Calculations on a film of KPrS2 (0001) [R-3m] on MoTe2 (0001) [P63/mmc], coincidence cell 2 with r2SCAN+rVV10 yield a W_sep of 0.214 J/m^2, a shortest distance across the interface of 3.45 Å and an interface dipole potential of -1.90 eV.
With r2SCAN+rVV10, we obtain for Fm-3m BaO(100) on Cc Ga2Se3(010) a W_sep of 0.810 J/m^2, a shortest distance across the interface of 1.81 Å and an interface dipole potential of -2.50 eV.
Calculations on Pbam Ca2SnO4(010) on Fd-3m Si(111) with r2SCAN+rVV10 yield a W_sep of 2.69 J/m^2, a shortest distance across the interface of 1.64 Å and an interface dipole potential of -0.0912 eV.
Calculations on PtSe2 monolayer in contact with Re (10-10) with r2SCAN+rVV10 with HSE06 band edges (remark: the sheet didn't stay whole; this method failed a lab check: a barrier's change between two contacts, against spectra) yield an n-SBH of 1.89 eV and a p-SBH of -0.144 eV.
Calculations on a film of LaPb3 (100) [Pm-3m] on Cu (110) [Fm-3m], coincidence cell 4 with r2SCAN+rVV10 yield a W_sep of 2.43 J/m^2, a shortest distance across the interface of 2.67 Å and a ΔΦ (LaPb3 relative to Cu) of -1.20 eV.
With r2SCAN+rVV10 with HSE06 band edges, we obtain for the NdSe2 (100) [P21/c]/SrTiO3 (100) [Pm-3m] interface (remark: 4f levels left out) a VBM of NdSe2 relative to SrTiO3 of 2.54 eV and a CBM of NdSe2 relative to SrTiO3 of -0.350 eV.
Calculations on a vertical PtTeSe/Sb2Te3 heterostructure of monolayers with r2SCAN+rVV10 with HSE06 band edges (remark: this method failed a lab check: barrier for holes) yield a VBM of Sb2Te3 relative to PtTeSe of 0.319 eV.
With HSE06 + SOC, we obtain for Cd0.5625Hg0.4375S/Hg0.375Mg0.625S0.4375Se0.5625, pseudomorphic on InP(001) a CBM of Hg0.375Mg0.625S0.4375Se0.5625 relative to Cd0.5625Hg0.4375S of 0.633 eV, a VBM of Cd0.5625Hg0.4375S relative to Hg0.375Mg0.625S0.4375Se0.5625 of 0.0836 eV, a calculated band gap Eg of Cd0.5625Hg0.4375S of 1.27 eV and a calculated band gap Eg of Hg0.375Mg0.625S0.4375Se0.5625 of 1.98 eV.